Calculated properties

| Crystal | Symmetry | System | Method | Remark | Result |
|---|---|---|---|---|---|
| loss of H⁺ from gas-phase SeHF⁺ leaving neutral SeF | - | - | ωB97M-V//ωB97X-D3(BJ) | not checked against measurements | dissociation energy at 0 K 6.66 eV |
| gaseous Mo(NtBu)Cl2⁻ | - | doublet, anion of: (tert-butylimido)dichloromolybdenum | PBE0-D3(BJ)//ωB97X-D3(BJ) | a ground state's spin is unsure | electronic energy of the quartet relative to the doublet -0.05 eV |
| La$_{2}$Zn$_{3}$Ge$_{6}$ | Cmcm, #63 | r²SCAN meta-GGA geometry, axes labelled b, a, c from longest to shortest | DFT-r2SCAN | - | mean Fermi velocity 5.06 ×10⁵ m/s |
| the gas-phase reaction RhCl(PF3)2 → RhCl(PF3) + PF3 | - | - | a collision-limit estimate on ωB97M-V//PBE0-D3(BJ) | not checked against measurements; unsure, as CCSD(T) disagrees; spin-orbit coupling is treated only roughly; a ground state's spin is unsure | log10 of an upper bound on the high-pressure rate constant in s⁻¹ (200 °C) -1.0; log10 of an upper bound on the high-pressure rate constant in s⁻¹ (300 °C) 2.6; log10 of an upper bound on the high-pressure rate constant in s⁻¹ (400 °C) 5.0 |
| C11b WSi$_{2}$ (1 -1 0)/(5 -1 -12) 70° asymmetric grain boundary | - | - | LAK + Landauer transport | the same calculation in r2SCAN missed its lab check on pure metals' clean boundaries; sensitive to the cell, as the crystal has few channels | specific resistance 12.8 fΩ m²; mean electron reflection probability (incident from the (1 -1 0) grain) 61.0 %; mean electron reflection probability (incident from the (5 -1 -12) grain) 66.5 %; Landauer conductance per area 0.04985 ×10¹⁵ S/m² |
| MoP | P-6m2, #187 | free-standing (0001) slab, 0.48 nm thick,, 3-atomic-layer slab, Mo termination on both surfaces, 300 K, current ∥ [11-20] | PBEsol + non-self-consistent spin-orbit coupling on rescaled r2SCAN geometries | not checked against measurements | ballistic conductance per width (Fermi level shifted by -0.2 eV) 8.58 G₀/nm; ballistic conductance per width (Fermi level shifted by -0.1 eV) 7.73 G₀/nm; ballistic conductance per width (Fermi level shifted by +0.1 eV) 7.96 G₀/nm; ballistic conductance per width (Fermi level shifted by +0.2 eV) 8.43 G₀/nm |
| HfO$_{2}$/SiO$_{2}$ on s-Si$_{0.5}$Ge$_{0.5}$(001) (pseudomorphic to Si) | - | Si atom (bonded to 4 O at 1.60 to 1.68 Å; 2.6 Å into the amorphous SiO2 from the SiO2/HfO2 interface nearest the channel's lower face) in a stack | HSE06 ΔSCF | atoms' shifts narrowly missed their lab check; one small model of the interface; the alloy is an ordered stand-in; the frozen core made Si's shifts 12% too large in test molecules; includes this model's interface dipole | core-level Si 2p binding-energy shift (relative to the mean line inside the Si0.5Ge0.5) 4.60 eV |
| wurtzite AlN | P63mc | interstitial Ru, in the lowest form on its migration path | DFT-HSE06 | a rival form or path lies close; not checked against measurements | relaxation volume (charge +2, Fermi level at the valence band top) 10.9 Å³; relaxation volume (charge +2, Fermi level at the conduction band bottom) 24.9 Å³ |